formula	symmetry	method	E_mix (ref. InGaAlAs3 and InGaAlSb3, both Cc) [meV per atom]
In2Ga2Al2SbAs5	P1, triclinic	DFT-LDA	6.381